Calculations on a neutral N-site vacancy (site 2 of 6) in AlIn2N6Sc3 (Pm, #6) (48-atom cell, μi = μi(pure element)) with vdW-DF3-opt1 (remark: doubtful: it includes the strain energy of another functional's geometry) yield a defect formation enthalpy ΔHf of 3.13 eV.
Calculations on a neutral O interstitial in MoPt2 (Cmcm, #63) (36-atom host supercell, Pt-rich regime) with optB86b-vdW (remark: doubtful: it includes the strain energy of another functional's geometry) yield a defect formation enthalpy ΔHf of 1.25 eV.
Calculations on a neutral Nb-site vacancy (site 1 of 2) in Al12Nb2TiW (Cmm2, #35) (48-atom cell, μi = μi(pure element)) with r2SCAN-L (remark: doubtful: it includes the strain energy of another functional's geometry) yield a defect formation enthalpy ΔHf of 2.60 eV.
With PBEsol, we obtain for a neutral O-site vacancy (3-fold site) in Hf3O8Si (P-43m, #215) (48-atom cell, μi = μi(pure element)) a defect formation enthalpy ΔHf of 6.24 eV.
With PBEsol, we obtain for a neutral Ba-site vacancy (site 2 of 2) in BaBr2 (P31m, #157) (27-atom host supercell, Br-rich regime) (remark: doubtful) a defect formation enthalpy ΔHf of 1.23 eV.
Calculations on a neutral Te-on-Ti antisite defect in As2Te2TiZr (Imm2, #44) (30-atom cell, μi = μi(pure element)) with LDA (remark: doubtful: it includes the strain energy of another functional's geometry) yield a defect formation enthalpy ΔHf of 4.06 eV.
With BEEF-vdW, we obtain for a neutral F-site vacancy (site 1 of 6) in a sheet of Bi2F12Zn (30-atom cell, μi = μi(pure element)) (remark: doubtful: it includes the strain energy of another functional's geometry) a defect formation enthalpy ΔHf of 1.60 eV.
Calculations on a neutral Mn-on-Zn antisite defect in MnZn4Zr (F-43m, #216) (24-atom cell, μi = μi(pure element)) with r2SCAN yield a defect formation enthalpy ΔHf of -0.22 eV.
With MACE-MPA-0 (machine-learned potential), we obtain for a neutral Ni-site vacancy in CuNi4Sc (F-43m, #216) (24-atom cell, μi = μi(pure element)) a defect formation enthalpy ΔHf of 1.45 eV.
With PBEsol, we obtain for a neutral F interstitial in AlGa5N6 (Pmm2, #25) (48-atom cell, μi = μi(pure element)) a defect formation enthalpy ΔHf of 0.95 eV.
Calculations on a neutral H vacancy (site 1 of 3) in NpH3 (P-3m1) (48-atom cell, H-rich) with PET-OMat-S (machine-learned potential) (remark: doubtful: the cells may differ in a second way, such as a distortion that only some of them made, so their differences needn't come from the stated change) yield a defect formation enthalpy ΔHf of 0.55 eV.
Calculations on a neutral In-site vacancy (site 3 of 3) in Au2In3Sn (P-4m2, #115) (24-atom cell, μi = μi(pure element)) with r2SCAN (remark: doubtful) yield a defect formation enthalpy ΔHf of 0.82 eV.